Calculations on a Mo2 Ti1(001) slab (Fmmm) (13.1 Å thin film) with LDA yield a density of states within about 0.2 eV of the Fermi level of 1.031 states/eV per atom. Calculations on N on the O site (N_O) (next to 2 Ti) in ordered Hf0.5Ti0.5O2 (Pmc2_1) (6.25% N-doped) with r2SCAN yield a net spin moment of the cell of 1 μB and a largest spin moment on one atom of 0.565 μB. Calculations on the neutral Li interstitial (Li_i) in ordered Sn0.25Si0.25Ge0.5 (Pmm2) (supercell size: 32 atoms) with PBEsol yield a largest shift of a host atom of 0.059 Å. With r2SCAN+rVV10, we obtain for an ultrathin sheet of Ga1 In1 S1 Se1 (R3m) (1L nanosheet) (remark: doubtful) an ionization energy of 6.04 eV. With revPBE+D3, we obtain for In on the Al site (In_Al) in cubic aluminum nitride (F-43m) (substituted fraction x = 1/27) (remark: doubtful: it includes the strain energy of another functional's geometry) a substitution energy of 3.73 eV. With LDA, we obtain for a C54 titanium digermanide(001) slab (6.5 Å thin film) a work function of 4.34 eV. Calculations on In on the Zn site (In_Zn) in lithium zinc antimonide (Cmc2_1) (substituted fraction x = 1/8) with PBEsol (remark: doubtful) yield a substitution energy of 0.89 eV. With PBE0@PBE, we obtain for the (010) surface of diaspore (HAlO2) (Pnma) (4.3 Å film) a calculated smallest direct gap of 6.532 eV. With GFN1-xTB (tight binding), we obtain for AlInGa6P4As4 (P1) a shear modulus (Hill average) of 32.22 GPa, a Young's modulus (Hill average) of 83.06 GPa, a highest zone-centre vibration of the computed cell of 366.6 cm⁻¹ and an energy of mixing from InGa3P2As2 and AlGa3P2As2 in the Cm structure of -16.49 meV/atom. Calculations on a Co1 O2 Pt1(11-20) slab (R-3m) (5.6 Å thin film) with r2SCAN yield a work function of 5.06 eV. With PBE, we obtain for a hexagonal-diamond germanium(11-20) slab (P6_3/mmc) (4.0 Å slab, dangling bonds saturated with H) an ionization energy of 5.39 eV. Calculations on an Al2 Y3(100) slab (P4_2/mnm) (8.2 Å thin film) with PBE yield a density of states within about 0.2 eV of the Fermi level of 1.227 states/eV per atom. With HSEsol, we obtain for a zinc-blende indium(III) phosphide(110) slab (F-43m) (8.4 Å thin film) a calculated band gap of 1.90 eV. Experimentally, bulk InP (sphalerite, F-43m) has a band gap of 1.35 eV (at Γ). With PBE, we obtain for the (110) surface of rutile HfO2 (P42/mnm) (6.9 Å film) an ionization energy of 7.44 eV. With r2SCAN, we obtain for the (11-20) surface of NiFe (P-6m2) (7.4 Å film) (remark: doubtful) a spin polarisation near the Fermi level of -64.60 %. Calculations on Mg3SbAs (Pmm2) with PET-OMat-S (machine-learned potential) yield a volume of 27.0 Å³ per atom.